HSE12s run on ordered Rb0.5Li0.5Br(100) slab (Immm), slab thickness = 10.7 Å finished: EA = 1.71 eV
optB88-vdW run on Ag2SrGeS4(001) slab (I222), slab thickness = 11.4 Å finished: EA = 4.28 eV
r2SCAN run on ScBi3O6 (P21/c), (010) surface, 12.3 Å film (remark: doubtful: the cell isn't fully relaxed) finished: EA = 2.95 eV
PBEsol run on ordered Ga0.75Al0.25P0.25Sb0.75(11-20) slab (P3m1), slab thickness = 4.2 Å finished: EA = 3.83 eV
HSE06 run on PtSnHfSe6, two-dimensional crystal finished: EA = 4.67 eV
LDA run on ordered Hf0.8Ti0.2S0.2Se1.8 (Cm), two-dimensional crystal, number of layers: 2 finished: EA = 5.56 eV
PBEsol run on ordered Sn0.5Ge0.5Bi2Te4, Sb on the Bi site (site 1 of 2) in a sheet, Sb doping level: 12.5% finished: EA = 4.31 eV
HSE12s run on PbCd2SeTe2 (Cm), (010) surface, 11.3 Å film finished: EA = 3.41 eV
mTASK run on AuSrSbTe3(010) slab (P21/m), slab thickness = 8.8 Å finished: EA = 3.04 eV
r2SCAN+rVV10 run on Cr2TeO6(001) slab (P42/mnm), slab thickness = 18.3 Å finished: EA = 6.00 eV
PBEsol run on La2GaN3 (C2/c), (001) surface, 17.8 Å film finished: EA = 2.43 eV
r2SCAN run on ordered Ga0.2Al0.8P0.4As0.6(100) slab (I-4m2), slab thickness = 4.0 Å finished: EA = 3.52 eV
r2SCAN+D3(BJ)-ATM run on AlZrTaO6 (P42nm), (100) surface, 4.7 Å film finished: EA = 3.75 eV
SCAN run on PbBi2S4 (R-3m), sheet, 1 layer finished: EA = 5.21 eV
optB86b-vdW run on Sn3Se3S (P21/m), two-dimensional crystal, number of layers: 2 finished: EA = 4.70 eV
HISS run on GaZnAgS3(010) slab (Cm), slab thickness = 3.8 Å finished: EA = 3.07 eV
optB86b-vdW run on ordered InSe0.5S0.5 (Imm2), two-dimensional crystal, number of layers: 2 finished: EA = 4.78 eV
HISS run on YSr2SbO6(11-20) slab (R-3), slab thickness = 11.7 Å finished: EA = 2.38 eV
rev-vdW-DF2 run on SnHf2S4Se2 (Cm), two-dimensional crystal, layer count 1 (remark: doubtful) finished: EA = 5.57 eV
PBEsol run on Pb4SnS5 (R-3m), (11-20) surface, 6.2 Å film finished: EA = 3.89 eV
optB86b-vdW run on Bi2PoSe2 (R3m), two-dimensional crystal, layer count 1 (remark: doubtful) finished: EA = 5.27 eV
PBEsol run on triclinic WCuO4(110) slab, slab thickness = 10.3 Å (remark: not the ground state) finished: EA = 6.38 eV
TASK run on Bi2SSe2(100) slab (Pnma), slab thickness = 11.5 Å finished: EA = 3.67 eV
HSE06 run on CaRa2SeO6(110) slab (Fm-3m), slab thickness = 8.8 Å finished: EA = 2.90 eV